Crystal	System	Theory	Result
polar orthorhombic (Pca21) ZrO2 with Ce on 6.25% of the cation sites	(001) film at +1% biaxial strain, one quasi-random Zr30Ce2O64 cell	r2SCAN+rVV10	effective coordination number of Ce 6.7; mean bond length of Ce 2.275 Å; effective coordination number of Zr 6.7; mean bond length of Zr 2.155 Å; effective coordination number of O 3.4; mean bond length of O 2.159 Å
cerium-doped ZrO₂, monoclinic P21/c polymorph, 3.12% cation-site doping	unstressed, disorder represented by a single Zr₃₁CeO₆₄ quasirandom cell	r2SCAN+rVV10	effective coordination number of Ce 6.7; mean bond length of Ce 2.251 Å; effective coordination number of Zr 6.7; mean bond length of Zr 2.144 Å; effective coordination number of O 3.4; mean bond length of O 2.147 Å
antipolar orthorhombic (Pbca) HfO2 with Ce on 6.25% of the cation sites	clamped to the polar phase's (111) plane at 0% biaxial strain, in its own lowest orientation, one quasi-random Hf30Ce2O64 cell	r2SCAN+rVV10	effective coordination number of Ce 6.8; mean bond length of Ce 2.262 Å; effective coordination number of Hf 6.9; mean bond length of Hf 2.138 Å; effective coordination number of O 3.4; mean bond length of O 2.141 Å
antipolar Pbca phase of Hf₀.₅Zr₀.₅O₂ with 6.25% Ce substitution on the cation sublattice	on a (111) polar-phase template at -1% epitaxial strain, in its own energetically favored orientation, one Hf₁₅Zr₁₅Ce₂O₆₄ quasirandom configuration	r2SCAN+rVV10	effective coordination number of Ce 6.8; mean bond length of Ce 2.255 Å; effective coordination number of Hf 6.9; mean bond length of Hf 2.132 Å; effective coordination number of Zr 6.8; mean bond length of Zr 2.145 Å